{"formula": "a bilayer of WSSe (Se-W-S from the bottom) on WSSe (S-W-Se from the bottom) sliding from AbA BcB to AbA CaC stacking", "case": "under a vertical pressure of 1 GPa, sites lettered from the bottom, anions in capitals", "xc": "DFT (LDA)", "remark": "the same calculation in r2SCAN+rVV10 missed its lab check", "shear soliton width (Frenkel-Kontorova model) [nm]": 3.45}
{"formula": "CdCl2 bilayer with antiparallel layers shifting laterally from AbC AcB to AbC BaC stacking order", "case": "sites lettered from the bottom, anions in capitals", "xc": "DFT (LDA)", "remark": "the same calculation in r2SCAN+rVV10 missed its lab check", "shear soliton width (Frenkel-Kontorova model) [nm]": 2.88}
{"formula": "In2Te3 bilayer (α-In2Se3 type) with the upper layer fourfold side up on the lower layer fourfold side down, sliding from AbBcA BaCcB to AbBcA CbAaC", "case": "sites lettered from the bottom, anions in capitals", "xc": "r2SCAN+rVV10", "remark": "this method missed its lab check; a layer's own planes slip at some shifts, so it may keep its form only by symmetry", "shear soliton width (Frenkel-Kontorova model) [nm]": 3.33}
{"formula": "antiparallel bilayer of Bi2SeTe2 sliding from AbCaB CbAcB to AbCaB AcBaC stacking", "case": "sites lettered from the bottom, anions in capitals", "xc": "DFT (LDA)", "remark": "the same calculation in r2SCAN+rVV10 missed its lab check", "shear soliton width (Frenkel-Kontorova model) [nm]": 3.01}